DFT results

When the reaction GeH3(NCO)(g) + e⁻ → GeH2(NCO)⁺(g) + H⁻(g) + e⁻ is calculated with B2GP-PLYP-D3(BJ)//ωB97X-D3(BJ) (remark: not checked against measurements), the thermochemical threshold at 0 K is 10.70 eV. When the gas-phase ion-pair formation e⁻ + HfMeF3 → HfF3⁺ + CH3⁻ + e⁻ is calculated with ωB97M-V//ωB97X-D3(BJ) (remark: not checked against measurements), the thermochemical threshold at 0 K is 11.44 eV. We ran ωB97M-V//ωB97X-D3(BJ) on the gas-phase dissociative electron attachment e⁻ + Pd(allyl)(NH2) → Pd(allyl)⁻ (rearranged) + NH2 (remark: not checked against measurements) and found that its thermochemical threshold at 0 K is 1.94 eV. When the gas-phase ion-pair formation e⁻ + WO2(OH)2 → WO(OH)2⁺ + O⁻ + e⁻ is calculated with r2SCAN-D4//ωB97X-D3(BJ) (remark: not checked against measurements), the thermochemical threshold at 0 K is 13.54 eV. We ran PBE0-D3(BJ)//ωB97X-D3(BJ) on the gas-phase dissociative ionization e⁻ + SiH3(OAc) → SiH2(OAc) + H⁺ + 2 e⁻ (remark: not checked against measurements) and found that its thermochemical threshold at 0 K is 17.40 eV. When the gas-phase dissociative ionization e⁻ + Sc(NH2)3 → Sc(NH2)2 + NH2⁺ + 2 e⁻ is calculated with B2GP-PLYP-D3(BJ)//ωB97X-D3(BJ) (remark: not checked against measurements), the thermochemical threshold at 0 K is 15.45 eV. We ran PBE0-D3(BJ)//ωB97X-D3(BJ) on the gas-phase dissociative ionization e⁻ + ZnMe(OtBu) → Zn(OtBu)⁺ + CH3 + 2 e⁻ (remark: not checked against measurements) and found that its thermochemical threshold at 0 K is 11.10 eV. When the loss of F⁻ from SnHF2 on gas-phase electron attachment to leave neutral SnHF is calculated with PBE0-D3(BJ)//ωB97X-D3(BJ) (remark: not checked against measurements), the thermochemical threshold at 0 K is 0.25 eV. We ran B2GP-PLYP-D3(BJ)//ωB97X-D3(BJ) on the gas-phase dissociative ionization e⁻ + RuCpCl(CO)2 → RuCp(CO)2⁺ + Cl + 2 e⁻ (remark: not checked against measurements) and found that its thermochemical threshold at 0 K is 10.23 eV. When the gas-phase dissociative electron attachment e⁻ + RuOI → RuI + O⁻ is calculated with r2SCAN-D4//ωB97X-D3(BJ) (remark: not checked against measurements; a ground state's spin is unsure), the thermochemical threshold at 0 K is 3.72 eV. When the gas-phase dissociative ionization e⁻ + SnMe3(NMe2) → SnMe2(NMe2)⁺ + CH3 + 2 e⁻ is calculated with ωB97M-V//ωB97X-D3(BJ) (remark: not checked against measurements), the thermochemical threshold at 0 K is 8.85 eV. When dissociative electron ionisation of an isolated RhCl(NH2) molecule into Rh(NH2)⁺, atomic chlorine and 2 outgoing electrons is calculated with PBE0-D3(BJ)//ωB97X-D3(BJ) (remark: not checked against measurements; a ground state's spin is unsure), the thermochemical threshold at 0 K is 10.85 eV. When the reaction BClBr2(g) + e⁻ → BClBr⁻(g) + Br(g) is calculated with r2SCAN-D4//ωB97X-D3(BJ) (remark: not checked against measurements), the thermochemical threshold at 0 K is 2.89 eV. When the gas-phase dissociative electron attachment e⁻ + Ru(acac)(cod) → Ru(cod) + acac⁻ (acac: acetylacetonato, cod: 1,5-cyclooctadiene) is calculated with B2GP-PLYP-D3(BJ)//ωB97X-D3(BJ) (remark: not checked against measurements), the thermochemical threshold at 0 K is 1.37 eV. When the Mo(C4H6)(CO)3⁻ + CO⁺ ion-pair channel of gas-phase Mo(C4H6)(CO)4 under electron impact (ligand: butadiene) is calculated with B2GP-PLYP-D3(BJ)//ωB97X-D3(BJ) (remark: not checked against measurements), the thermochemical threshold at 0 K is 13.75 eV. We ran B2GP-PLYP-D3(BJ)//ωB97X-D3(BJ) on the gas-phase dissociative ionization e⁻ + CH2NHMe → CH2=NH⁺ + CH3 + 2 e⁻ (parent molecule: methylaminomethyl radical) (remark: not checked against measurements) and found that its thermochemical threshold at 0 K is 10.65 eV. When the gas-phase dissociative electron attachment e⁻ + GaCl2(SMe) → GaCl2⁻ + SMe is calculated with CCSD(T)//ωB97X-D3(BJ) (remark: not checked against measurements), the thermochemical threshold at 0 K is 0.24 eV. We ran PBE0-D3(BJ)//ωB97X-D3(BJ) on the gas-phase dissociative ionization e⁻ + MoCp2(NH2) → MoCp2 + NH2⁺ + 2 e⁻ (remark: not checked against measurements) and found that its thermochemical threshold at 0 K is 13.34 eV. When the gas-phase reaction of Ge(SH) with a free electron to produce Ge and the SH⁻ anion is calculated with ωB97M-V//ωB97X-D3(BJ) (remark: not checked against measurements; an atom's spin-orbit lowering may be too small), the thermochemical threshold at 0 K is 1.04 eV. We ran PBE0-D3(BJ)//ωB97X-D3(BJ) on the gas-phase dissociative ionization e⁻ + SiH2(PH3) → SiH(PH3)⁺ + H + 2 e⁻ (remark: not checked against measurements) and found that its thermochemical threshold at 0 K is 10.11 eV. We ran r2SCAN-D4//ωB97X-D3(BJ) on the gas-phase dissociative electron attachment e⁻ + TiCl3(NEtMe) → TiCl2(NEtMe) + Cl⁻ (remark: not checked against measurements) and found that its thermochemical threshold at 0 K is 0.84 eV. When the gas-phase dissociative electron attachment e⁻ + TiCpCl → TiCp + Cl⁻ is calculated with B2GP-PLYP-D3(BJ)//ωB97X-D3(BJ) (remark: not checked against measurements; a ground state's spin is unsure), the thermochemical threshold at 0 K is 1.98 eV. We ran r2SCAN-D4//ωB97X-D3(BJ) on the reaction YOCl(g) + e⁻ → YO⁻(g) + Cl(g) (remark: not checked against measurements) and found that its thermochemical threshold at 0 K is 3.66 eV. We ran PBE0-D3(BJ)//ωB97X-D3(BJ) on the gas-phase dissociative ionization e⁻ + RuMeF2 → RuMeF + F⁺ + 2 e⁻ (remark: not checked against measurements) and found that its thermochemical threshold at 0 K is 22.07 eV. We ran PBE0-D3(BJ)//ωB97X-D3(BJ) on the gas-phase dissociative ionization e⁻ + RuO2H → Ru(O)H⁺ + O + 2 e⁻ (remark: not checked against measurements; a ground state's spin is unsure) and found that its thermochemical threshold at 0 K is 14.07 eV. We ran ωB97M-V//ωB97X-D3(BJ) on the gas-phase dissociative ionization e⁻ + Hf(NH2)(NMe2)3 → Hf(NMe2)3 + NH2⁺ + 2 e⁻ (remark: not checked against measurements) and found that its thermochemical threshold at 0 K is 15.79 eV. When the gas-phase electron-impact dissociative ionization ZrH2F + e⁻ → H⁺ + ZrHF + 2e⁻ is calculated with ωB97M-V//ωB97X-D3(BJ) (remark: not checked against measurements), the thermochemical threshold at 0 K is 16.64 eV. When the loss of Cl⁻ from SiHFClBr on gas-phase electron attachment to leave neutral SiHFBr is calculated with ωB97M-V//ωB97X-D3(BJ) (remark: not checked against measurements), the thermochemical threshold at 0 K is 1.29 eV. We ran CCSD(T)//ωB97X-D3(BJ) on the loss of F⁻ from MoHF on gas-phase electron attachment to leave neutral MoH (remark: not checked against measurements) and found that its thermochemical threshold at 0 K is 1.67 eV. When the reaction MoCl5(NCO)(g) + e⁻ → MoCl4(NCO)⁻(g) + Cl(g) is calculated with ωB97M-V//ωB97X-D3(BJ) (remark: not checked against measurements; far from the other functionals), the thermochemical threshold at 0 K is -3.35 eV. We ran B2GP-PLYP-D3(BJ)//ωB97X-D3(BJ) on the gas-phase reaction e + AlCl2(OCH2CF3) → AlCl2 + OCH2CF3⁺ + 2e with rearrangement of the cation (remark: not checked against measurements) and found that its thermochemical threshold at 0 K is 12.84 eV. We ran ωB97M-V//ωB97X-D3(BJ) on the loss of O⁻ from TeO(OH)2 on gas-phase electron attachment to leave neutral Te(OH)2 (remark: not checked against measurements) and found that its thermochemical threshold at 0 K is 2.56 eV.